Task: estimate the PET-OMat-S (machine-learned potential) result for hexagonal ReMoP₂ in P6₃/mmc.
Answer: bulk elastic modulus 230 GPa

Task: estimate the BLYP result for tetragonal La₂RhNiB₂N₂ in P4̄m2.
Answer: formation energy -1.05 eV per atom

Task: estimate the PET-OMat-S (machine-learned potential) result for cubic Ti₃Cr₅ in Im3̄m.
Answer: polycrystalline longitudinal elastic wave velocity vl 4.869 km s⁻¹, shear sound speed (polycrystalline) 2.296 km s⁻¹ and Debye temperature derived from elastic moduli 323.0 K

Task: estimate the LAK result for Ti4SiC5 in R3m.
Answer: density of states within about 0.2 eV of the Fermi energy 0.577 states/eV per atom